Zr2TaCo2Si3 (Cmc2_1), neutral Si vacancy (V_Si) (site 3 of 3), 48-atom supercell by DFT-PBEsol → mean radial displacement of the defect's first coordination shell (positive outward) -0.017 Å, largest displacement magnitude among host-lattice atoms 0.214 Å
Ni3Cu2 (I4/mmm), (110) surface, film 7.0 angstroms in thickness by SevenNet-l3i5 (machine-learned potential) → γ_surf 1.85 J m-2
WO3 (P4/nmm), neutral H interstitial, 32-atom cell, W-rich by DFT-PBE → formation enthalpy 2.46 eV
TaAsP, (100) film, about 12 Å thick (on the ordered crystal's own axes) by RPBE → work function Φ 4.63 eV
molybdenum diphosphide (MoP2) (Cmc2_1), (010) surface, film 22.3 angstroms in thickness by DFT-PBEsol → density of states within about 0.2 eV of the Fermi energy 0.217 states/eV per atom
CdZn2O3 (C2) by MACE-MPA-0 (machine-learned potential) → average volume per atom 13.8 A^3/atom
BP (P63/mmc), neutral P vacancy, 48-atom cell by rVV10 (remark: doubtful: the moment doesn't fit the electron count, so bands are partly filled on this k-mesh) → cell spin magnetic moment 0.560 μ_B, highest spin moment of any atom 0.040 μ_B
Ba5Ge3 (P4/ncc) by DFT-PBEsol (remark: doubtful: the average over energy may be far from the value at the Fermi level itself, and can even change the other way) → density of states within about 0.4 eV of the Fermi energy 0.628 states/eV per atom
GaP (I-4m2), under +2.4% of biaxial strain in the (001) plane by vdW-DF → calculated max. energy gap near E_F 1.390 eV, calculated E_gap (HOMO-LUMO) 1.390 eV [measured: unstrained GaP (zincblende, F-43m): band gap = 2.25 eV (300 K)]
MnFe3 (R-3m) by DFT-PBEsol (remark: doubtful) → average volume per atom 10.0 A^3/atom
ordered As2S1.5Se1.5 (Cm), two-dimensional (2D) nanosheet, layer count 2 by DFT (LDA) → CBM depth below vacuum 4.73 eV
calcium fluoride (CaF2) (Fm-3m), (111) surface, film 15.6 angstroms in thickness by DFT-PBEsol → CBM depth below vacuum 1.26 eV
TiTaNbC3 (I4mm), (110) surface, film 8.9 angstroms in thickness by DFT-PBE → density of states within about 0.2 eV of the Fermi energy 0.258 states/eV per atom
ZnHg2S2Se (P3m1), (11-20) surface, film 8.3 angstroms in thickness by DFT-PBE → γ_surf 0.12 J m-2
TaWS4 (P-6m2), Nb substituting for Ta, 1 in 4 by PBE+D3(BJ) → density of states within about 0.4 eV of the Fermi energy 0.336 states/eV per atom
ordered CdSe0.5Te0.5 (P3m1), (11-20) surface, film 8.9 angstroms in thickness by HSE06@PBE → calculated bandgap energy 2.23 eV